Computed values

At the HSE06 hybrid DFT level, the S_{Se}⁰ defect in Zn4S2SeTe [#82] (32-atom supercell, elemental reference states) (remark: doubtful: it includes the strain energy of another functional's geometry) shows a formation energy E_f of -0.09 eV.